MoSnO2 (No. 13) was studied in r²SCAN+U+rVV10, where its states at the Fermi level per eV per atom of its element (Sn 5s) equals 0.12, its states at the Fermi level per eV per atom of its element (Sn 5p) equals 0.26, its states at the Fermi level per eV per atom of its element (Mo 4d) equals 0.034 and its states at the Fermi level per eV per atom of its element (O 2p) equals 0.034.